[r2SCAN+rVV10] AgAlAu2Te4 [I-42m]: ΔHf = -0.12 eV per atom
[r²SCAN] AgF6MgY [P42nm]: ΔHf = -3.44 eV per atom
[r²SCAN] Ag6In2Zn [P42/mnm]: ΔHf = -0.03 eV per atom
[r2SCAN+rVV10] AgF5Se [Pnma]: ΔHf = -1.65 eV per atom
[r²SCAN] Y2IrZn [P21/m]: ΔHf = -0.69 eV per atom
[r²SCAN] Ag4BaMgZn2 [R-3m]: ΔHf = -0.12 eV per atom
[r²SCAN] Hf2MoNi [Fm-3m]: ΔHf = -0.23 eV per atom
[r2SCAN+rVV10] C12H16AuNS [P-1]: ΔHf = -0.04 eV per atom
[r²SCAN] ZrCu2Al4 [P21/m]: ΔHf = -0.37 eV per atom
[r2SCAN+rVV10] C8H8Br2 [P21/c]: ΔHf = -0.06 eV per atom
[r²SCAN] Ba2Pt2Cu [Immm]: ΔHf = -0.65 eV per atom
[r²SCAN] Sn2SrZn3 [C2/m]: ΔHf = -0.24 eV per atom